Calculations on the reaction SiH2I2* → SiH2I* + I* on Si-terminated tetragonal WSi2(112) precovered with 12.9 O per nm² (1.24 nm² cell) with harmonic transition-state theory on rev-vdW-DF2 (remark: this method missed its lab check on clean surfaces' barriers; the surface itself rearranges; may include a further rebuilding of the surface; only an estimate, as no saddle converged) yield a log10 of the backward rate constant in s⁻¹ (300 °C, per site at unit coverages) of -1.2 and a log10 of the reaction probability per collision from the gas (300 °C, if the layer doesn't block it) of -11.3.
With DFT-PBEsol, we obtain for random substitution of ruthenium by cobalt in Ru (P63/mmc, #194) (3.1 per 100 host sites, ferromagnetic initial configuration) a root-mean-square displacement of the atoms from their lattice sites of 0.02 Å and a largest principal strain against the perfect crystal at equal volume (in any cell, uncertain by up to 2 points) of 0.1 %.